According to r²SCAN, Pd substituting for Al in fluorite-type PtAl2 [Fm-3m] (1 in 16) (remark: doubtful) has a substitution energy of 1.13 eV. At the r2SCAN+SOC level, a Bi-on-W substitution (site 1 of 3) in monoclinic Ta$_3$W$_3$Mo [Cm] (substitution level 1/12) (remark: doubtful: it includes the strain energy of another functional's geometry) shows a substitution energy of 3.20 eV. According to r2SCAN+rVV10, a Pb-on-Nb substitution in tetragonal NbRh [P4/mmm] (substitution level 1/16) (remark: doubtful) has a substitution energy of 0.88 eV. At the r²SCAN level, a Sn-on-Fe substitution in calcite-type iron(III) borate (substitution level 1/8) shows a substitution energy of -0.31 eV.